Computed values

We ran HISS on Ge on Si's site with added H near the interface of nitrided SiO2 on the polar faces of 4H-SiC (3.2 Å into the 4H-SiC from interface 1, the Si face, (0001), of 4H-SiC against nitrided SiO2) (remark: one site in one model; not checked against measurements) and found that its energy change on passivation with the atomic chemical potential set by H2 molecules and the Fermi level at the center of the 4H-SiC bandgap (negative if energy is released) is 1.68 eV.